Relaxed structures from a DFT study of the aqueous cleavage of the Si-Ge bond of SiH2(GeH3)-GeH3 (a cluster model of SiGe) by water; 4 further explicit waters

They can include metastable forms and fragments. Learned potentials proposed many of the starting structures.

The reactants' complex (2 Ge, 18 H, 5 O and 1 Si atoms, singlet), relaxed in B3LYP-D4 in a continuum of water:
26
pbc="F F F"
Ge -1.103 1.653 -2.326
Si -1.099 1.609 0.063
Ge 0.78 2.832 0.892
O 1.821 -0.673 1.938
O -0.494 -2.01 2.495
O 0.016 -1.981 -1.859
O 2.037 -0.502 -0.78
O -1.707 -2.663 0.137
H -1.435 3.07 -2.839
H -2.141 0.673 -2.914
H 0.285 1.263 -2.873
H -2.356 2.217 0.577
H -1.042 0.206 0.543
H 0.542 4.35 0.759
H 1.055 2.516 2.379
H 2.049 2.477 0.089
H 0.976 -1.143 2.155
H 1.955 -0.513 0.208
H -0.313 -2.834 2.972
H -1.094 -2.425 -0.607
H 0.733 -1.401 -1.492
H -0.416 -1.448 -2.544
H 2.009 0.436 -1.024
H 1.742 0.195 2.361
H -1.866 -3.613 0.038
H -0.933 -2.29 1.651

The products' complex (2 Ge, 18 H, 5 O and 1 Si atoms, singlet), relaxed in B3LYP-D4 in a continuum of water:
26
pbc="F F F"
Ge -0.485 1.712 1.1
Si -1.764 0.914 -0.76
Ge -2.168 -1.767 2.676
O 2.748 1.446 -1.124
O 2.721 -0.873 0.315
O 1.135 0.805 -3.241
O 0.429 -2.094 -0.461
O -0.909 -0.172 -1.681
H 0.59 2.722 0.637
H 0.233 0.561 1.83
H -1.393 2.436 2.118
H -2.101 2.037 -1.671
H -3.034 0.31 -0.277
H -2.173 -2.088 1.172
H -2.615 -0.311 2.887
H -0.748 -1.959 3.235
H -3.139 -2.716 3.402
H 0.806 1.557 -3.757
H 1.277 -1.68 -0.148
H 2.258 2.092 -0.591
H 0.347 0.464 -2.753
H 2.169 1.276 -1.91
H -0.042 -2.351 0.346
H -0.428 -0.918 -1.208
H 2.769 -0.032 -0.21
H 3.517 -1.37 0.073

An intermediate (2 Ge, 18 H, 5 O and 1 Si atoms, singlet), relaxed in B3LYP-D4 in a continuum of water:
26
pbc="F F F"
Ge 2.203 0.016 -2.393
Si -0.005 0.748 -2.957
Ge -0.891 -2.194 -0.065
O 1.901 -0.36 1.55
O -0.017 1.158 2.357
O -1.036 0.69 -1.647
O -0.832 2.501 0.353
O -1.848 -0.502 3.1
H 2.235 -1.479 -2.019
H 3.168 0.236 -3.578
H 2.75 0.816 -1.189
H -0.536 -0.077 -4.075
H 0.016 2.168 -3.384
H -1.729 -2.475 1.28
H 0.527 -2.479 0.637
H -1.048 -3.687 -0.607
H 2.375 0.04 0.801
H 1.456 -1.148 1.17
H -0.762 0.521 2.651
H 0.761 0.578 2.026
H -1.071 -0.2 -1.167
H -0.958 1.868 -0.402
H -1.701 2.904 0.506
H -0.366 1.707 1.552
H -1.852 -1.232 2.444
H -2.74 -0.122 3.057
